Calculated properties

Within PBEsol, the band of the Si-O stretch of OH bonded to Si (mixed with the bend of OH bonded to Si; motion of the slab's own bonds; 6 modes per cell) at the reacting site after the step O-SiMe3* + [AlMe2(OiPr)]2 → O-Al2Me3(OiPr)2* + SiMe4 (earlier: SiMe3(NMe2) binds at O-H and loses NMe2 as HNMe2) on α-cristobalite SiO2(101) with 4.9 single silanols per nm² (1.6 nm² cell) (remark: such values missed their lab check in r2SCAN+rVV10; the product may have lower forms) is found to have an intensity-weighted mean harmonic frequency of 907 cm-1.